First-principles data

## short-circuited Cr(001)/BaTiO3(001)/Cr(001) capacitor with a tetragonal P4mm film, 16 cation planes thick, ending in TiO2 below and BaO above, bcc Cr strained to fit the film, single domain, polarized away from the top interface
r2SCAN+rVV10 results
remark: not checked against measurements; an interface reacted
relative change in out-of-plane lattice spacing from bulk to film center at the same in-plane lattice: 0.1 %

## short-circuited LaNiO3/BaTiO3/LaNiO3 (001) capacitor with a tetragonal P4mm film and LaO-terminated electrodes, 17 cation planes thick, ending in TiO2, cubic perovskite LaNiO3 strained to fit the film, abrupt single-domain model
r2SCAN+rVV10 results
remark: not checked against measurements
relative change in out-of-plane lattice spacing from bulk to film center at the same in-plane lattice: -1.2 %
mean out-of-plane polar shift between the cation and anion sublattices in the bulk: 0.14 Å

## a shorted capacitor of tetragonal (P4mm) BaTiO3 (001) between TiN(001) electrodes, 16 cation planes thick, ending in TiO2 below and BaO above, rock-salt TiN strained to fit the film, abrupt single-domain model, polarized toward the top interface
r2SCAN+rVV10 results
remark: not checked against measurements; the electrode is strained by up to 6.1%
relative change in out-of-plane lattice spacing from bulk to film center at the same in-plane lattice: -0.6 %

## short-circuited V(001)/BaTiO3(001)/V(001) capacitor with a tetragonal P4mm film, 16 cation planes thick, ending in TiO2 below and BaO above, bcc V strained to fit the film, abrupt single-domain model, polarized away from the top interface
r2SCAN+rVV10 results
remark: not checked against measurements; the electrode is strained by up to 5.9%
relative change in out-of-plane lattice spacing from bulk to film center at the same in-plane lattice: 0.3 %

## short-circuited Pt(001)/BaTiO3(001)/Pt(001) capacitor with a tetragonal P4mm film, 17 cation planes thick, ending in TiO2, at -3% biaxial strain, fcc Pt strained to fit the film, abrupt single-domain model
r2SCAN+rVV10 results
remark: not checked against measurements
relative change in out-of-plane lattice spacing from bulk to film center at the same in-plane lattice: -0.5 %
mean out-of-plane polar shift between the cation and anion sublattices in the bulk: 0.24 Å